{"formula": "InGaZnO4 in the amorphous state", "case": "O atom (neighbours Ga at 1.91 Å (which has 5 O), Zn at 1.91 Å (4 O), Ga at 1.92 Å (4 O); 3.11 Å from the defect) at an O vacancy (charge +1; the missing O was bonded to 1 In, 1 Ga and 2 Zn; nearest metals Zn at 1.6 Å, Ga at 1.9 Å, Zn at 2.3 Å, In at 3.0 Å and Ga at 3.2 Å)", "xc": "HSE06 on r²SCAN geometries", "remark": "a learned potential made the glass; the structure isn't a minimum in HSE06; this form is never the stable one in HSE06", "integrated s spin density within the atom's PAW sphere [electrons]": 0.008, "on-site p spin magnetisation within the PAW radius [electrons]": 0.090}